Simulation summary

4H-SiC [P6₃mc], defect pair of Sc on the Si site and a Si vacancy (ScSi–VSi) by HSE (remark: Sc_Si–v_Si(-2) can rearrange into a lower defect; Sc_Si–v_Si can rearrange into a lower defect; v_Si can rearrange into a lower defect) -> binding energy E_b for (Sc_Si-V_Si) (q = -2) from Sc_Si (q = -1) + V_Si (q = -1) (positive = bound) -0.45 eV
delafossite CuTaN2 [R-3m], (01-12) surface, ending in N over CuTa by r²SCAN -> scalar surface stress ½ Tr f (positive if tensile) 0.5 N/m
(01-12) Sr₃NiPtO₆ surface [R-3c], O termination above Sr and, on the other side, O termination above SrNi by r2SCAN+U -> mean E_surf 1.21 J/m^2, bulk CBM minus lowest unoccupied surface-state energy 1.76 eV, mean direction-averaged surface stress (tensile positive) 0.7 N/m
(10-1) Ca₂MnNbO₆ surface [P2₁/c], 2 O termination above O by r²SCAN -> surface energy per unit area 1.09 J/m^2